First-principles data

Si(110), with one H on each top Si atom, then modified (added HCl: 4.8 per nm²), recoil ejection of H from the surface, kick along the outward normal to the H atom, which has 1 H-Si bond to the surface and lies 0.81 Å below the highest atom, 1.25 nm² cell at 0 K
functional: r2SCAN
remark: Bader's method divides the host's own bonds unreliably
average net atomic charge (Bader) per Si atom bonded to it before the recoil is applied: 1.98 e

α-cristobalite SiO2(101) with 4.9 F per nm², then modified (added HF: 3.7 per nm²), recoil ejection of OSiF2(OH) from the surface, kick along the outward normal to the group OSiF2(OH) as a whole, which has 1 O-Si bond to the surface and whose O lies 2.60 Å below the highest atom, 1.63 nm² cell at 0 K
functional: r2SCAN
average net atomic charge (Bader) per Si atom bonded to it before the recoil is applied: 3.23 e